First-principles data

| Crystal | Symmetry | Case | Functional | Remark | Result | observed |
|---|---|---|---|---|---|---|
| Mo3WS8 | P-6m2, #187 | - | HSE06@PBE | - | computed direct gap Eg,dir 2.091 eV | - |
| WTiSe2Te2 | P-6m2 | +0.5% biaxial strain in the (0001) plane | rev-vdW-DF2 | - | cell volume per atom 23.8 Å3/atom | - |
| In8TeSSe6 | R3m | -3% biaxial strain in the (0001) plane | PBE+D3(BJ) | - | effective mass of electrons 0.11 m₀ | - |
| MnMoN2 | P63/mmc | - | r²SCAN | doubtful | spin polarization near the Fermi level -17.71 % | - |
| TiLaO3 | P3m1, #156 | - | PBEsol | - | magnetization M 0.20 μB per atom | TiLaO3 (phase not stated): saturation moment per atom 0.0014 μB (polycrystal, 4.2 K, weak ferromagnet, approximate value) |
| 4H-SiC | - | - | PBEsol | - | elastic stiffness constant C33 545.3 GPa; elastic stiffness constant C44 156.9 GPa | C33 565 GPa (hexagonal (4H, 6H), single crystal, one value given for both 4H and 6H), C44 163 GPa (4H, 300 K) |
| Sn4S3Se5 | Cm | -1.5% biaxial strain in the (010) plane | LDA | - | energy difference ΔE with respect to the unstrained lattice 3.079 meV per atom; average in-plane stress (σxx + σyy)/2 (tensile > 0) -1.412 GPa | - |
| GaInO3 | R3c, #161 | +1.6% axial strain along [11-20] at fixed cross-section | PBEsol | - | softest optical mode frequency at q = 0 (negative if unstable) 129.9 cm⁻¹ | - |